Simulation summary

As measured, Ga2O3 (β, C2/m) has a shear modulus of 88 GPa (single crystal) and a Young's modulus of 261 GPa (single crystal, nanomechanical resonators).
Task: estimate the BEEF-vdW result for Ga2O3 (P63/mmc).
Answer: isotropic shear modulus μ (Hill approximation) 61.06 GPa, Hill Young's modulus E_H 164.3 GPa, c11 267.0 GPa, c12 207.0 GPa and c13 91.37 GPa

Q: What does PBEsol give for Bi4SnS7 (Cm) (uniaxial [100] strain of -1.5%) (remark: doubtful: the gap is so narrow that the bands may be inverted)?
A: The reciprocal of the direction-averaged inverse hole effective mass is 0.285 m_0.

Task: estimate the r²SCAN result for V2NiCoSb4 (P-3m1) (ε_biax = +1.5% in the (0001) plane).
Answer: mean atomic volume 18.5 A^3/atom

Q: What does PBEsol+DMFT give for TiKCs2F6 (Fm-3m) ((111) in-plane biaxial strain of -2.25%, no out-of-plane cell relaxation)?
A: The maximum long-time d-shell magnetic moment in the paramagnetic phase is 0.979 μ_B and the largest instantaneous d-shell magnetic moment is 1.211 μ_B.

Q: What does SCAN give for Pb3Sn5Si2 (Imm2) (ε_biax = -1.5% in the (010) plane)?
A: The density of states N(E) averaged over approximately E_F ± 0.2 eV is 0.119 states/eV per atom, the E_strain is 3.764 meV atom⁻¹ and the mean in-plane stress σ_∥ (positive = tensile) is -1.176 GPa.

Task: estimate the PBEsol result for PbV2O6 (P-31m) (remark: doubtful: the gap is so narrow that the bands may be inverted).
Answer: conduction-band effective mass 1.93 m_0

Task: estimate the LDA result for Cu4CdBaO6 (Pmm2).
Answer: calculated E_gap 0.00 eV

Task: estimate the HSE06+D3 result for RuO4 (C2/c) (-2% biaxial strain in the (001) plane).
Answer: calculated min. direct gap 3.901 eV, E_strain 1.644 meV atom⁻¹ and mean in-plane stress σ_∥ (positive = tensile) -0.511 GPa

Q: What does r2SCAN+D3(BJ) give for COSe (R3m) (constrained to the COS lattice)?
A: The c33 is 58.84 GPa, the c44 is 4.11 GPa and the Poisson's ratio from the Hill-averaged bulk and shear moduli is 0.278.

Task: estimate the r2SCAN+D3(BJ) result for InB3N4 (Imm2).
Answer: calculated E_gap 0.25 eV

Q: What does MACE-MPA-0 (machine-learned potential) give for AgPt2La2 (Cmmm)?
A: The mean atomic volume is 25.4 A^3/atom.

Q: What does r2SCAN+D3(BJ) give for C26H8I2F14N2O4 (P-1) (remark: doubtful: two programs disagree under rVV10)?
A: The conduction-band effective mass is 3.38 m_0.